Calculated properties

According to DFT (PBE), Ti₂Si₃C₅ in No. 156 (remark: doubtful) has a CBM effective mass of 0.93 m_0.

According to r2SCAN meta-GGA, NbScSr₂O₆ in No. 87 (+3% uniaxial strain along [100], other dimensions held) (remark: doubtful: the result may have an error that comes from the set-up or the analysis) has a CBM effective mass of 0.78 m_0.

At the DFT-LDA level, ordered Sn₀.₅Ge₀.₅S in No. 31 (remark: doubtful: the k-points may have missed a band edge, or a crossing of bands) shows a CBM effective mass of 0.24 m_0.

At the DFT (PBEsol) level, ordered Ga₀.₅Al₀.₅N in No. 156 (+1.5% biaxial strain in the (0001) plane) shows a CBM effective mass of 0.23 m_0.

At the SCAN level, Hf₂CaSrO₆ in No. 225 (on the lattice of SrCaTi2O6) shows a CBM effective mass of 0.44 m_0.

At the DFT-LDA level, AgP2SbSe6 in C2 (remark: doubtful) shows a CBM effective mass of 0.24 m_0.

According to DFT (PBEsol), Na₂GeS₃ in No. 36 (on the lattice of Ag2GeS3) has a CBM effective mass of 1.06 m_0.

According to DFT (PBEsol), Sn₂Ca₂SrBa in No. 31 (+3.6% shear strain between [001] and [100]) (remark: doubtful: the gap is so narrow that the bands may be inverted) has a CBM effective mass of 0.19 m_0.

At the DFT-LDA level, 1T-HfS2 in P-3m1 (-1.5% biaxial strain in the (0001) plane) shows a CBM effective mass of 0.43 m_0.

At the DFT-LDA level, HAlO₂ in No. 36 shows a CBM effective mass of 0.43 m_0.

According to DFT-LDA, ordered Sn₀.₅Si₀.₅C in No. 186 has a CBM effective mass of 0.36 m_0.

According to DFT (PBE), β-quartz SiO₂ (+2.4% biaxial strain in the (0001) plane) (remark: doubtful: the differences between the cells may be largely numerical noise or rounding) has a CBM effective mass of 0.52 m_0. When SiO2 (amorphous) is measured, the electron mass is 0.5 m_e (film, tunnelling effective mass, thermally grown thin oxide, Fowler-Nordheim tunnelling).